At the DFT-PBEsol level, a (110) film of Sr$_4$Mg$_3$Ag (about 11 Å thick (on the ordered crystal's own axes)) shows a work function of 2.8 eV.
According to BEEF-vdW, a neutral Fe interstitial in langasite Ba$_3$Fe$_3$Si$_2$TaO$_{14}$ (46-atom cell, from the pure elements) (remark: not the ground state; doubtful: it includes the strain energy of another functional's geometry) has a formation energy of 1.4 eV.
According to DFT (r2SCAN), a neutral Mg vacancy in orthorhombic ordered Mg$_{0.25}$Cd$_{0.75}$O (Cmmm) (32-atom cell) (remark: doubtful: the moment doesn't fit the electron count, so bands are partly filled on this k-mesh) has a net spin moment of the cell of 0.715 μB and a largest spin moment on one atom of 0.077 μB.
At the DFT-PBEsol level, a neutral Ba vacancy in trigonal BaLaPd$_2$As$_2$ (P-3m1) (24-atom cell) shows a density of states within about 0.4 eV of the Fermi level of 0.655 states/eV per atom.
At the HISS level, a (100) slab of tetragonal CaCo$_2$P$_2$ (P4/nmm) (15.4 Å film) (remark: doubtful: it includes the strain energy of another functional's geometry) shows a surface energy of 1.2 J/m2.
According to r2SCAN+D3(BJ), substitutional Bi on the Ca site in tetragonal Ca$_2$B$_2$SiO$_7$ (P-42$_1$m) (1 in 8) has a net spin moment of the cell of 1 μB and a largest spin moment on one atom of 0.213 μB.
At the DFT (r2SCAN) level, cubic Ti$_4$Mn$_{16}$AlGa$_3$ (P-43m) (remark: doubtful: the cell and its end members may not have kept one structure) shows an energy of mixing from TiMn4Al and TiMn4Ga in the F-43m structure of -47.35 meV/atom.
At the vdW-DF-cx level, a (11-20) slab of hexagonal ZrNbW$_2$N$_4$ (P-6m2) (7.3 Å film) (remark: doubtful: it includes the strain energy of another functional's geometry) shows a surface energy of 2.5 J/m2.
According to DFT (LDA), substitutional Ta on the Mo site in scheelite-type CaMoO$_4$ (1 in 8) (remark: doubtful: it includes the strain energy of another functional's geometry) has a substitution energy of 0.1 eV.
According to hybrid DFT (HSE06), trigonal InAl$_3$N$_2$P$_2$ (P3m1) has a calculated band gap of 0.0 eV.
At the DFT (r2SCAN) level, Sr2AuIn7 (Cmm2) shows a density of states within about 0.4 eV of the Fermi level of 0.286 states/eV per atom.
According to SG4, orthorhombic Sc$_6$ZnAl$_5$ (Cmmm) (remark: doubtful: it includes the strain energy of another functional's geometry) has a formation energy of -0.5 eV/atom.